First-principles data

interstitial H at the Σ3 (111)[1-10] symmetric tilt grain boundary in diamond-cubic Si, charge state +1, single solute atom in a 1.16 nm² boundary cell | r²SCAN (remark: not checked against measurements; no finite-size charge correction) | segregation energy from interstitial solution in bulk silicon to the energetically most favourable site (negative if bound) -0.08 eV